Simulation summary

r2SCAN on HSE06 geometries predicts that Pd on Zr's site in monoclinic ZrO2 (space group P21/c) (charge +1, spin 1/2, about C1 symmetry, nucleus: Zr with 7 O at 2.03 to 2.39 Å, 2.39 Å from the atom with the most spin) (remark: not checked against measurements; a lower, rearranged state exists) has a ⁹¹Zr nuclear quadrupole coupling constant (NQCC) of -41.6 MHz.